Calculated properties

## orthorhombic InCd2NaSe2S2 (space group No. 42)
DFT-PBEsol results
directional harmonic mean hole mass ⟨1/m_h*⟩⁻¹: 0.366 mₑ
Hill shear modulus: 11.94 GPa
Young's modulus E in the Hill approximation: 32.80 GPa
maximum phonon frequency at Γ (simulation cell): 300.6 cm⁻¹
enthalpy of mixing ΔH_mix from the I-42m end members NaCd2InS4 and NaCd2InSe4: 2.545 meV per atom
Poisson's ratio (Hill): 0.373

## trigonal Sc3N2 (space group No. 164), under biaxial strain of +1.5% in the (0001) plane
DFT-PBEsol results
lowest ω_opt(Γ) (< 0 if imaginary): 150.8 cm⁻¹

## trigonal CrAu2O2 (space group No. 164), under biaxial strain of +0.5% in the (0001) plane
MS-PBEl results
remark: doubtful
density of states within about 0.2 eV of the Fermi energy: 0.362 states/eV per atom

## monoclinic Ga3AlN3P (space group No. 8)
BEEF-vdW results
density of states within about 0.2 eV of the Fermi energy: 0.033 states/eV per atom

## orthorhombic Al6Ir2CoNbTi2 (space group No. 38)
SevenNet-l3i5 (machine-learned potential) results
remark: doubtful: it relaxed to a cell whose proportions differ from the given one's by over 8%
maximum phonon frequency at Γ (simulation cell): 382.0 cm⁻¹
enthalpy of mixing ΔH_mix from the Cmmm end members Ti3CoIr2Al6 and Nb3CoIr2Al6: -3.930 meV per atom

## orthorhombic TiW4C5 (space group No. 38)
DFT-PBEsol results
density of states within about 0.2 eV of the Fermi energy: 0.546 states/eV per atom
Hill shear modulus: 228.3 GPa
Young's modulus E in the Hill approximation: 565.3 GPa
Poisson's ratio (Hill): 0.238
longitudinal acoustic velocity (polycrystalline average): 6.993 km/s
transverse elastic wave velocity in the polycrystal: 4.100 km/s

## orthorhombic Hf2BC (space group No. 38)
RPA@r²SCAN results
E_f: -0.48 eV/atom

## monoclinic CaSr2BaSe4 (space group No. 10)
PET-OMat-S (machine-learned potential) results
E_f: -2.01 eV/atom

## rhombohedral ordered Sr0.5Ca0.5Br (space group No. 166), +1.5% uniaxial deformation along [1-100]
PET-OMat-S (machine-learned potential) results
lowest ω_opt(Γ) (< 0 if imaginary): 31.46 cm⁻¹

## 9R-barium ruthenium trioxide (space group No. 166), applied [1-100]–[11-20] shear of +5.4%
HISS results
computed bandgap: 0.00 eV

## tetragonal Pd3AgCa8 (space group No. 89)
hybrid DFT (HSE06) results
density of states within about 0.4 eV of the Fermi energy: 0.520 states/eV per atom

## NaLiTe (space group P-62m)
PBEsol+D3 results
computed smallest direct gap: 2.222 eV

## orthorhombic ordered Ta0.5Nb1.5Au (space group No. 38)
vdW-DF-cx results
mean atomic volume: 17.3 A^3/atom

## tetragonal TiHf2Sb (space group No. 123)
DFT (r2SCAN) results
density of states within about 0.2 eV of the Fermi energy: 0.736 states/eV per atom
mean Fermi velocity ⟨v_F⟩: 3.276 10⁵ m/s
near-E_F spin polarization: 1.48 %
largest atomic spin magnetic moment: 1.111 Bohr magnetons
ħω_p (directional average): 3.550 eV
Drude plasma frequency for light polarized in the basal plane: 3.065 eV

## orthorhombic BeB2C2 (space group No. 58)
revTPSS results
computed smallest direct gap: 1.522 eV

## CdZn2SeTe2 (space group P2), +2.4% uniaxial strain along [010]
hybrid DFT (HSE06) results
mean atomic volume: 26.2 A^3/atom